Simulation summary

According to DFT-r2SCAN, Co2Pt3 in I4/mmm has a G of 99 GPa and a modulus of elasticity in tension of 260 GPa.
According to DFT-r2SCAN, Zr₂OsPtSb₂ in P2₁/m has a G of 56 GPa and a modulus of elasticity in tension of 149 GPa.
According to DFT-r2SCAN, CaTb₃Sc₄Te₈ in R3̄m has a G of 30 GPa and a modulus of elasticity in tension of 77 GPa.
According to DFT-r2SCAN, MgHfN2 in P3m1 has a G of 75.5 GPa and a modulus of elasticity in tension of 199 GPa.
According to r2SCAN+rVV10, LiMgAgSi in F4̄3m has a G of 30 GPa and a modulus of elasticity in tension of 78 GPa.
According to r2SCAN+rVV10, CaSnTe₂ in P4/mmm has a G of 26 GPa and a modulus of elasticity in tension of 66 GPa.
According to r2SCAN+rVV10, Y₅GeTe₄ in I4/m has a G of 37 GPa and a modulus of elasticity in tension of 93 GPa.
At the DFT-r2SCAN level, LuYCo₄ in Immm shows a G of 51 GPa and a modulus of elasticity in tension of 132 GPa.
According to DFT-r2SCAN, Po₂Te in C2/m has a G of 15 GPa and a modulus of elasticity in tension of 39 GPa.
At the r2SCAN+rVV10 level, KTaSeS in P6₃mc shows a G of 50 GPa and a modulus of elasticity in tension of 124 GPa.
According to DFT-r2SCAN, TaW₂Si₄N₉ in P3m1 has a G of 88 GPa and a modulus of elasticity in tension of 214 GPa.
At the r2SCAN+rVV10 level, tetragonal Y₂Ge₂O₇ shows a G of 61 GPa and a modulus of elasticity in tension of 160 GPa.
At the DFT-r2SCAN level, CdBi2O in P2/m shows a G of 13 GPa and a modulus of elasticity in tension of 35 GPa.
According to DFT-r2SCAN, MgIn2GeP4 in Pmn21 has a G of 34 GPa and a modulus of elasticity in tension of 89 GPa.
According to DFT-r2SCAN, TiNiSi in F-43m has a G of 105 GPa and a modulus of elasticity in tension of 261 GPa.
According to r2SCAN+rVV10, Be₅Te₄S in C2 has a G of 47 GPa and a modulus of elasticity in tension of 114 GPa.